First-principles data

When the (H$_{\mathrm{i}}$–Zr$_{\mathrm{Al}}$) defect complex in wurtzite AlN (charge -1, spin 1/2, about Cs symmetry, nucleus: Al with 4 N at 1.81 to 1.90 Å, 3.23 Å from the atom with the most spin, mean of 2 alike) is calculated with DD-PBE0 on HSE06 geometries (remark: the sign means little, as η is near 1), the ²⁷Al C$_Q$ is 3.78 MHz.
When the (Si$_{\mathrm{Al}}$–C$_{\mathrm{O}}$) defect complex in alpha-Al$_2$O$_3$ (charge 0, spin 1/2, about C1 symmetry, nucleus: Al with 5 O at 1.87 to 2.05 Å and 1 C at 2.04 Å, 2.04 Å from the atom with the most spin) is calculated with PBEsol on HSE06 geometries, the ²⁷Al C$_Q$ is -6.05 MHz and the ∫(ρ↑ − ρ↓) dV over the atom's Voronoi cell is 0.036 electrons.